[rev-vdW-DF2] HgZnSe2 (R3m): calculated bandgap energy = 0.00 eV
[r²SCAN+rVV10] In16Ge15RuTe48 (P31m): net magnetization = 0.00 Bohr magnetons per atom
[a search for surface states (r²SCAN+rVV10)] MgCd3Se4 (P-43m): calculated intrusion of empty surface bands into the bulk gap = 0.00 eV, calculated extent of occupied surface states into the band gap = 0.08 eV, calculated energy range of the band gap covered by surface states = 0.08 eV
[DFT-r2SCAN] Mn₅PdS₈ (C2/m, monoclinic): rigidity modulus = 22 GPa, Young's modulus E = 61 GPa
[DFT-r2SCAN] scandia (Sc₂O₃) (R-3, rhombohedral): volumetric mass density = 3.84 g/cm³, E_compound − E_competing phases = 29 meV/atom, atomization energy per atom = 7.14 eV/atom [measured: Sc2O3 (Ia-3): density = 3.86 g/cm³ (calculated theoretical (pore-free) density), cohesive energy = 7.07 eV per atom (heats of formation)]
[DFT-r2SCAN] SrMg₄Pd (Cmcm, orthorhombic): rigidity modulus = 18 GPa, Young's modulus E = 46 GPa
[DFT-r2SCAN] Ag2SnTe2S (Cmc21): cell volume per atom = 30.2 Å³ per atom
[DFT-r2SCAN] ScTaO4 (Cmmm): rigidity modulus = 102 GPa, Young's modulus E = 263 GPa
[r²SCAN+rVV10] MgZnTeSe (I2₁2₁2₁, orthorhombic), neutral V(Te): vacancy-induced change in total magnetic moment = 0.00 Bohr magnetons
[DFT-r2SCAN] Si₂BP (112) surface (I-42d, tetragonal): specific surface energy = 1.66 J/m2
[r²SCAN+rVV10] Cu₂HgGeTe₂S₂ (001) surface (C2, monoclinic): specific surface energy = 0.49 J/m2
[DFT-r2SCAN] ScGaO3 (P63cm), (11-20) surface (remark: on (11−20), with the saddle 0.61 eV below the gas): r2SCAN activation energy for H₂O dissociation from the gas phase = 0.00 eV
[r²SCAN+rVV10] Zr₆ON₂ (Pnnm, orthorhombic): cell volume per atom = 16.0 Å³ per atom
[a search for surface states (r²SCAN)] Bi₃NbO₇ (C222₁, orthorhombic) (remark: may differ on a face or cut of like energy): surface band gap (semilocal DFT) = 2.29 eV
[HSE06, as a correction to r²SCAN] ZnAl2GeN4 (Pmn21), (010) surface, atoms: as cut: HSE06-calculated ionization energy (IE) = 6.74 eV, depth of the HSE06 conduction band minimum below the vacuum level = 2.29 eV
[HSE06 with spin-orbit coupling where it matters, at 300 K] BeSiAsP (Cc, monoclinic), carriers: electrons: HSE06 electron DOS mass = 0.94 mₑ